{"formula": "Ba2VO4", "sg": "I4/mmm", "xc": "PBEsol+DMFT", "largest persistent d-electron local moment in the paramagnet [Bohr magnetons]": 0.954, "max. instantaneous d moment [Bohr magnetons]": 1.562}
{"formula": "UO3", "sg": "P212121", "case": "(100) surface, 10.4 Å film", "xc": "r²SCAN", "ionisation energy [eV]": 7.24}
{"formula": "Ag3Al7", "sg": "C2/m, monoclinic", "xc": "HSEsol", "theoretical bandgap energy [eV]": 0.00}
{"formula": "barium chromate(VI) (BaCrO4)", "sg": "Cmcm, orthorhombic", "xc": "r²SCAN", "electron band mass [m_0]": 1.61}